## C28H26Si2 (P-1)
r2SCAN+rVV10 results
C11: 18.2 GPa
C12: 8.7 GPa
C13: 11.1 GPa
C22: 12.8 GPa
C23: 3.8 GPa
C33: 17.0 GPa

## PdRhSe4 (palladium rhodium selenide) (P2/m)
r2SCAN+rVV10 results
C11: 74.8 GPa
C12: 40.3 GPa
C13: 40.1 GPa
C22: 151 GPa
C23: 57.1 GPa
C33: 161 GPa

## GaAl2As3 (gallium aluminum arsenide) (Cc)
r2SCAN results
C46: -12.8 GPa

## Y4GaSi3 (yttrium gallium silicide) (Pmm2)
r2SCAN results
C44: 61.0 GPa
C55: 49.8 GPa
C66: 92.6 GPa

## Ca-Pt-Zn-In compound Ca2Pt2ZnIn3 (Cm)
r2SCAN results
C46: 1.4 GPa

## Zn-Ga-Al compound ZnGa5Al6 (C2/m)
r2SCAN results
C46: 2.5 GPa

## KDyP4O12 (C2/c)
r2SCAN results
C11: 97.9 GPa
C12: 2.2 GPa
C13: 15.4 GPa
C22: 66.4 GPa
C23: 26.2 GPa
C33: 110 GPa

## Rb-Bi compound RbBi (P21/c)
r2SCAN+rVV10 results
C44: 5.8 GPa
C55: 7.0 GPa
C66: 4.7 GPa
C15: 3.4 GPa
C25: -1.3 GPa
C35: -5.3 GPa

## Er3FeSi3 (erbium iron silicide) (C2/m)
r2SCAN results
C44: 84.8 GPa
C55: 57.9 GPa
C66: 78.6 GPa
C15: -7.0 GPa
C25: 0.0 GPa
C35: 2.0 GPa

## GeAsTe3 (P21/m)
r2SCAN+rVV10 results
C44: 17.1 GPa
C55: 15.1 GPa
C66: 10.0 GPa
C15: -0.7 GPa
C25: -3.3 GPa
C35: 8.6 GPa

## dicesium sulfide (Pnma)
r2SCAN+rVV10 results
C44: 7.2 GPa
C55: 8.1 GPa
C66: 10.4 GPa

## C4H6N6O3 (C2/c)
r2SCAN+rVV10 results
C46: 0.2 GPa

## ordered RuSb0.5As1.5 (Pm)
r2SCAN results
C11: 297 GPa
C12: 97.4 GPa
C13: 98.9 GPa
C22: 247 GPa
C23: 40.7 GPa
C33: 355 GPa

## Ga-1212 (Sr2PrCu2GaO7)
r2SCAN results
C44: 63.5 GPa
C55: 52.0 GPa
C66: 57.5 GPa

## Gd3AlO6 (gadolinium aluminum oxide) (Cmc21)
r2SCAN results
C44: 61.5 GPa
C55: 54.1 GPa
C66: 49.7 GPa

## BaCaSiO4 (P21/m)
r2SCAN results
C44: 25.8 GPa
C55: 42.0 GPa
C66: 8.8 GPa
C15: -32.1 GPa
C25: -4.3 GPa
C35: -0.4 GPa

## Ba2SnAsP (P21/m)
r2SCAN+rVV10 results
C46: 1.4 GPa

## Tm3Ni6Ga2 (Im-3m)
r2SCAN results
C11: 179 GPa
C12: 87.5 GPa
C44: 77.9 GPa

## theta-tantalum(III) nitride
r2SCAN results
C11: 681 GPa
C12: 214 GPa
C13: 151 GPa
C33: 864 GPa
C44: 250 GPa

## aluminium orthovanadate (I-4)
r2SCAN results
C16: -3.0 GPa

## SrCaPd2Ga2 (P-3m1)
r2SCAN results
C11: 104 GPa
C12: 80.9 GPa
C13: 47.9 GPa
C33: 41.6 GPa
C44: 22.7 GPa
C14: 0.7 GPa

## HfVSi2O7 (C2)
r2SCAN+U results
C11: 287 GPa
C12: 96.7 GPa
C13: 119 GPa
C22: 228 GPa
C23: 142 GPa
C33: 255 GPa

## Mg-Ir-Pt compound Mg6IrPt5 (P2/m)
r2SCAN results
C44: 85.9 GPa
C55: 18.4 GPa
C66: 87.0 GPa
C15: -29.5 GPa
C25: 24.2 GPa
C35: -17.6 GPa

## C18H20N4 (P-1)
r2SCAN+rVV10 results
C45: -1.9 GPa
C46: 0.5 GPa
C56: -1.4 GPa

## V-Fe-Pt compound V3Fe2Pt3 (Immm)
r2SCAN results
C44: 134 GPa
C55: 123 GPa
C66: 125 GPa

## Sr-Pt-Au compound Sr6Pt2Au (P-31m)
r2SCAN results
C11: 44.2 GPa
C12: 20.6 GPa
C13: 19.7 GPa
C33: 42.5 GPa
C44: 13.4 GPa
C15: 0.2 GPa

## zirconium(II) bromide (P-1)
r2SCAN+rVV10 results
C24: -2.1 GPa
C25: 0.1 GPa
C26: -3.8 GPa
C34: -5.7 GPa
C35: -6.5 GPa
C36: 1.9 GPa

## Mg-Pt-Sn compound Mg5Pt6Sn (Cmmm)
r2SCAN results
C44: 82.6 GPa
C55: 82.6 GPa
C66: 92.5 GPa

## La-Ni-Al compound LaNi3Al2 (P6/mmm)
r2SCAN results
C11: 186 GPa
C12: 73.5 GPa
C13: 88.3 GPa
C33: 223 GPa
C44: 68.4 GPa

## TiFeSi2 (titanium iron silicide) (Pbam)
r2SCAN results
C44: 118 GPa
C55: 124 GPa
C66: 103 GPa

## Y2Mo3Si4 (yttrium molybdenum silicide) (P21/c)
r2SCAN results
C44: 105 GPa
C55: 102 GPa
C66: 123 GPa
C15: -0.8 GPa
C25: -10.7 GPa
C35: 8.9 GPa

## ScIn2Se4 (scandium indium selenide) (R-3m)
r2SCAN+rVV10 results
C11: 64.5 GPa
C12: 24.3 GPa
C13: 21.5 GPa
C33: 55.7 GPa
C44: 1.6 GPa
C14: 0.6 GPa